DFT results

With TASK on r2SCAN geometries, we obtain for Si3Ge (P-4m2) with In on 6.25% of the Ge sites (7.5×10²⁰ cm⁻³) (ordered alloy, periodic array of neutral dopants, at the undoped r2SCAN lattice, no spin-orbit coupling) (remark: not checked against measurements) a number of free holes per dopant atom of 1.

Calculations on Si3Ge (P-4m2) with Ga on 3.12% of the Ge sites (3.8×10²⁰ cm⁻³) (ordered alloy, periodic array of neutral dopants, at the undoped r2SCAN lattice, no spin-orbit coupling) with r²SCAN (remark: not checked against measurements) yield a number of free holes per dopant atom of 1.

With HSE06 on r2SCAN geometries, we obtain for diamond:B (Fd-3m host, 1.56% B occupancy of the C sites, 2.8×10²¹ dopants per cm³) (neutral dopants arranged periodically, fixed undoped r2SCAN cell, without spin-orbit interaction) (remark: not checked against measurements) a number of free holes per dopant atom of 1 and a calculated undoped host band gap of 5.295 eV.

Calculations on InAs (F-43m) with Ge replacing 1.56% of the As atoms (2.8×10²⁰ cm⁻³) (periodic dopant array, charge state q = 0, cell fixed to the undoped r2SCAN+rVV10 lattice, no SOC) with r²SCAN (remark: not checked against measurements) yield a number of free holes per dopant atom of 1.

With r²SCAN, we obtain for B-doped 3C-SiC (F-43m) with 3.12% of the Si sites substituted (1.5×10²¹ cm⁻³) (neutral dopants arranged periodically, fixed undoped r2SCAN cell, without spin-orbit interaction) (remark: not checked against measurements) a number of free holes per dopant atom of 1.

With LAK on r2SCAN geometries, we obtain for 4H-SiC (P63mc) with a substitutional B concentration of 1.0×10²¹/cm³ (2.08% of Si lattice sites) (dopants: neutral and periodic, site: hexagonal, neighbors: 4 C, lattice: undoped r2SCAN, site symmetry: 3m, SOC: off) (remark: not checked against measurements; another form is close in energy, and other methods may prefer it) a number of free holes per dopant atom of 1.

Calculations on GaAs (F-43m) with Ge replacing 3.12% of the As atoms (6.9×10²⁰ cm⁻³) (neutral dopants arranged periodically, fixed undoped r2SCAN cell, without spin-orbit interaction) with TASK on r2SCAN geometries (remark: not checked against measurements) yield a number of free holes per dopant atom of 1.

Calculations on GaAs (F-43m) with Cd replacing 1.56% of the Ga atoms (3.4×10²⁰ cm⁻³) (neutral dopants arranged periodically, fixed undoped r2SCAN cell, without spin-orbit interaction) with TASK on r2SCAN geometries (remark: not checked against measurements) yield a number of free holes per dopant atom of 1.